First-principles data

We ran PBEsol on Mg$_{2}$O$_{6}$SiTi (space group R3, No. 146) and found that its volume is 9.5 Å^3/atom.

When NiPd (space group Pm$\bar{3}$m, No. 221) is calculated with r²SCAN, the total magnetic moment per atom is 0.57 Bohr magnetons per atom.

When sodium metagallate (NaGaO$_{2}$) (space group P3m1, No. 156) is calculated with HSE06, the calculated energy gap is 1.67 eV.

When Al4SbPAs2 (space group Pm) is calculated with r²SCAN, the volume is 23.8 Å^3/atom.